Formula  Case  Theory  Remark  Number of gauche bonds in the tails [per cell]  Mean number of bonds to the surface [per molecule]  Mean bond length from the molecule's N to the surface's Zr [Å]
bare monoclinic ZrO2(001)  ordered monolayer of the amine C10H6F17N (R-NH2 → RNH2*, R = 1H,1H,2H,2H-perfluorodecyl), 2.48 molecules per nm², 2 per cell  rev-vdW-DF2  includes a rearrangement of the surface  0  1  2.40